Compound	Case	Method	Remark	Result
third transition state in the aqueous cleavage of the Si-O bond of Si(OH)3-OSiH3 (a cluster model of SiO2) by water (helped by acetic acid)	3 further explicit waters, etchant at 1 mol/L, associative path; at this point: H transfer	ωB97M-V/SMD//B3LYP-D4	-	Wiberg index of the scissile Si–O bond to the leaving group 0.43; IAO net charge q(Si) of the central atom 1.87 e; IAO charge on the leaving O -0.90 e
H-covered Ge(110)	reaction BCl3(g) + H* → BCl2* + HCl(g) (exchange with a surface group; the two bonds swap partners) at a surface Ge atom, 1.36 nm² cell	ωB97M-V//r2SCAN+rVV10 with a CCSD(T) cluster correction	not checked against measurements	adsorption energy before reaction (negative if bound) -0.32 eV; reaction energy ΔE, separated reactants → separated products 0.62 eV; reaction energy from separated reactants to adsorbed products, before desorption 0.48 eV; ΔE_des of the gaseous product 0.14 eV
a Ge dangling bond (backed by two Ge and one Si) with added H near the interface of SiO2 on relaxed Si0.25Ge0.75(001)	0.5 Å into the Si0.25Ge0.75 from interface 2	DFT-r2SCAN	one site in one model; a lower structure may be missing; the same calculation in HSE06 missed its lab check	E_bind of H (isolated-atom reference, positive = stable against loss of the atom), same charge 0 with and without the atom 3.30 eV; energy cost of removing the bound H as a free atom with the Fermi energy at the valence band edge E_v of Si0.25Ge0.75 3.10 eV; E_b vs. free H atom (E_F = E_v + E_g/2 in Si0.25Ge0.75, > 0 if bound) 2.86 eV; H removal energy referenced to the free atom at E_F = E_v + E_g of Si0.25Ge0.75 (positive if bound) 2.62 eV
the gas-phase ion-pair formation e⁻ + IrCl(CO) → Ir(CO)⁺ + Cl⁻ + e⁻	-	B2GP-PLYP-D3(BJ)//ωB97X-D3(BJ)	not checked against measurements	thermodynamic threshold energy at 0 K 8.51 eV
gas-phase reaction H2O + cyclo[OSiH2OSiH2OSiH2OSiH2] → HOSiH2OSiH2OSiH2OSiH2OH	second reactant: a molecular model of a siloxane ring of four Si; surface modeled: silica	transition-state theory with Eckart tunneling on ωB97M-V//ωB97X-D3(BJ)	not checked against measurements	log10(k_∞/k_coll) at 100 °C -19.4; log10(k_∞/k_coll) at 200 °C -16.2; log10(k_∞/k_coll) at 300 °C -14.1; log10(k_∞/k_coll) at 400 °C -12.6
a regular As-As bond near the interface of Al2O3 on As-terminated In0.5Ga0.5As(001)	1.2 Å into the In0.5Ga0.5As from interface 2, the lower As-terminated (001) face of In0.5Ga0.5As against Al2O3, at a site bonded to 1 Al + 1 As + 1 Ga + 1 In	DFT-HSE06	one site in one model; this method missed its lab check	isotropic As-75 hyperfine coupling constant of the atom with the largest spin density, charge state +1 55.1 MHz
reaction Rh(MeCp)* → Rh* + (MeCp)* on Rh(211)	-	RPBE//rev-vdW-DF2	-	energy barrier for the surface reaction from the adsorbed initial state 0.61 eV
amorphous In-Ga-Zn oxide (In:Ga:Zn = 3:1:2)	O atom (bonded to 2 In and 2 Zn; 3.60 Å from the defect) at an O vacancy (charge +2; the missing O was bonded to 4 In; nearest metals In at 2.0 Å, In at 2.3 Å, In at 2.4 Å, In at 2.4 Å and Ga at 3.3 Å)	DFT-r2SCAN	such values missed their lab check; a learned potential made the glass; includes a lasting rearrangement of the glass	oxygen-17 quadrupolar coupling C_Q 2.24 MHz; asymmetry η_Q of the quadrupole coupling tensor 0.38